Computed values

Compound  Space group  Functional  Calculated E$_{gap}$ [eV]  experiment
C6H11NO2  P-1  HSE06  6.59  -
K2NaBAs2  C2/m  HSE06  2.13  -
rutile NiF$_2$  -  r2SCAN+U  4.77  band gap 9.0 eV
tetragonal Cs$_3$Sr$_2$Br$_7$  I4/mmm, tetragonal  HSE06  5.43  -
monoclinic CrPd$_6$Au$_3$  P2$_1$/m, monoclinic  r2SCAN  0.00  -
cubic LiNbFeSi  F-43m, cubic  HSE06  1.07  -
monoclinic Ba$_5$Sb$_2$P  C2/c, monoclinic  HSE06  0.09  -
orthorhombic Mo$_2$Ni$_3$Si  Amm2, orthorhombic  r2SCAN  0.00  -
rhombohedral Ga$_2$CrVO$_6$  R3, rhombohedral  HSE06  3.11  -
Rb(H2SO4)(HSO4)  P21/c  HSE06  7.73  -
rhombohedral K$_3$Na$_3$CoBr$_8$  R-3m, rhombohedral  HSE06  4.04  -
monoclinic Ti$_2$VTe$_6$  C2/m, monoclinic  r2SCAN+rVV10  0.00  -
hexagonal La$_3$FeInS$_7$  P6$_3$, hexagonal  HSE06  2.65  -
K2FeIO6  Fm-3m  HSE06  2.32  -
orthorhombic InCrSe$_3$  Cmc2$_1$, orthorhombic  HSE06  1.27  -
monoclinic K$_2$Tl$_2$Te$_2$S  C2/m, monoclinic  HSE06  0.00  -